Calculated properties

At the PBEsol ΔSCF on HSE06 geometries level, a Zn atom (bonded to 3 O at 1.97 to 2.07 Å and 1 N at 2.00 Å; bonded to the added N; 3.1 Å into the amorphous InGaZn4O7 from the interface) at an O vacancy with added N (charge +4; spin moment 1 μB; 1.7 Å into the amorphous InGaZn4O7 from the interface) in a stack of amorphous Al2O3 on amorphous InGaZn4O7 (remark: atoms' shifts narrowly missed their lab check; one small model of the interface; includes a wider rearrangement of the stack; atoms move off their sites) shows an initial-state (IS) core-level shift ΔE_IS of Zn 2p, with the mean binding energy inside the defect-free amorphous InGaZn4O7 taken as zero of 1.17 eV and a final-state shift ΔE_FS(Zn 2p) vs. the mean line inside a-InGaZn4O7 without the defect of -0.06 eV.